Computed values

When tetragonal CaSn4Se5 in I4/m is calculated with r2SCAN+rVV10, the density ρ is 5.63 g/cm^3, the decomposition energy (negative if stable) is 49 meV per atom and the energy of cohesion is 3.76 eV/atom.